COOH on Ru(10-11) by rev-vdW-DF2 -> Bader charge on the adsorbate (net) -0.62 e, ΔWF on adsorption, 0.93 nm² per adsorbate 0.03 eV, highest harmonic wavenumber of the adsorbate 3563 cm⁻¹